First-principles data

1. clean RuAl(110), surface Ru atom (bonded to 6 Al and 4 Ru, and to Cl of the adsorbate; 0.1 Å above the adsorbate-free surface's top heavy atom; one of 4 alike) beside intact adsorbed WCl6, coverage = 1.00/nm2: r2SCAN ΔSCF on r2SCAN+rVV10 geometries (remark: its lab check passed, but had no case like this; at best metastable, as a reacted form is lower) Ru 3d5/2 BE shift from the substrate signal -0.08 eV, initial-state component of the Ru 3d5/2 binding energy shift with respect to the substrate line 0.03 eV, final-state component of the Ru 3d5/2 CLS (referenced to the substrate line) -0.11 eV